DFT results

MgScGaO4 (space group R3m), +0.8% biaxial strain in the (0001) plane / PET-OMAD-S (machine-learned potential) / total energy per atom referenced to zero strain 1.246 meV atom⁻¹ / average of the two in-plane principal stresses (tension taken as positive) 2.196 GPa
zinc silicon nitride (ZnSiN2) (space group R3m) / WC+SOC / mh* (harmonic average over directions) 0.579 m_e
InAl2As2Sb (space group Imm2) / PBE+D3(BJ) / electron effective mass m* 0.07 m_e
SnSiS4 (space group I-4) / PBE+D3(BJ) / mh* (harmonic average over directions) 0.792 m_e
Hf3VO8 (space group C2/m) / SCAN (remark: doubtful: it includes the strain energy of another functional's geometry) / enthalpy of formation -3.55 eV per atom
lead metasilicate (PbSiO3) (space group Pm-3m), -1.6% biaxial strain in the (111) plane / PBE / lattice parameter a 3.713 Å / theoretical density 9.189 g/cm³ / mean nearest-neighbour (NN) spacing 2.007 Å / minimum first-shell coordination distance d_min of Pb 2.607 Å / first-shell Pb bond distance (max.) 2.644 Å / strain perpendicular to the (111) plane 0.488 %; vs lab value: unstrained PbSiO3 (phase not stated): density = 6.49 g/cm³ (given as specific gravity)
titanium orthosilicate (TiSiO4) (space group F-43m), started as F-43m / PBEsol (remark: doubtful) / mh* (harmonic average over directions) 1.624 m_e
SnSSe (space group P-3m1) / rev-vdW-DF2 / mean atomic volume 24.6 Å³ per atom
Ga3AlN4 (space group Pm) / SevenNet-l3i5 (machine-learned potential) / θD^el 634.4 K
CoNiGeSi (space group Pmn21), on the lattice of PdNiGeSi / revTPSS / electronic density of states near the Fermi level (within about 0.2 eV) 0.403 states/eV per atom
HfSeTe (space group P3m1), at 2 GPa / PBE+D3(BJ) / total density of states (TDOS) at EF 0.268 states/eV per atom / mean carrier speed at the Fermi energy 4.394 10⁵ m/s
NbIr3 (space group Pm-3m) / r2SCAN / electronic density of states near the Fermi level (within about 0.2 eV) 0.341 states/eV per atom / mean carrier speed at the Fermi energy 6.650 10⁵ m/s
orthorhombic GeS (space group Pnma) / revPBE / electron effective mass m* 0.26 m_e
Ga4AsSb3 (space group P3m1) / PBEsol (remark: doubtful: it includes the strain energy of another functional's geometry) / enthalpy of formation -0.13 eV per atom
PbZnNCl (space group P3m1), -1.5% biaxial strain in the (0001) plane / rev-vdW-DF2 / calculated energy band gap 1.42 eV
Cs2Cd2Cl3Br3 (space group Pmm2) / HSE06@PBE / calculated smallest direct gap 2.169 eV